First-principles data

PBEsol gives InPbSi (space group P6_3/mmc) (at a pressure of 1.5 GPa) a density of states N(E) averaged over approximately E_F ± 0.2 eV of 0.420 states/eV per atom.
r2SCAN predicts that Ti3AlC2 (space group P6_3/mmc) (+3% [0001] uniaxial strain) has a density of states N(E) averaged over approximately E_F ± 0.4 eV of 0.310 states/eV per atom.
AM05 predicts that In2GaP2As (space group Cm) has a computed smallest valence-to-conduction band gap at the same k-point of 0.153 eV.
r2SCAN+SOC gives Ir11Ni (space group P-6m2) a density of states N(E) averaged over approximately E_F ± 0.4 eV of 1.239 states/eV per atom.
HSE06@PBE gives HfSiO4 (space group Cmmm) a computed smallest valence-to-conduction band gap at the same k-point of 3.819 eV.
PBEsol predicts that ordered W0.5Mo0.5 (space group Imma) (-1.2% [010] uniaxial strain) has a unit-cell parameter a of 3.153 Å, a cell parameter along the b axis of 4.394 Å, a c lattice constant of 8.927 Å, a crystallographic density D_x of 15.03 g/cm³, an avg. NN distance r_NN of 2.704 Å and a shortest bond length from W to its first coordination sphere of 2.704 Å.
GFN1-xTB (tight binding) gives SnSi5C6 (space group P3m1) (+2.25% biaxial strain in the (0001) plane) a hole effective mass (harmonic mean over directions) of 1.829 mₑ, a strain energy of 17.23 meV atom⁻¹ and an avg. in-plane stress (+ = tension) of 10.19 GPa.
PBE predicts that Al2Ga2P3As (space group Pm) (at a pressure of 1.5 GPa) has a mean atomic volume of 21 A^3/atom.